YAu3O6 (C2/c) | r2SCAN+rVV10 | total magnetic moment per atom: 0.0 Bohr magnetons per atom
Cs3Cu5Mg3F24 (Cm) | r2SCAN+U (remark: the magnetic order is undecided) | site magnetic moment (max.): 1.23 μB | magnetic polarization J: 0.04 T | energy of the lowest non-ferromagnetic order relative to the ferromagnetic state: -62 meV per magnetic atom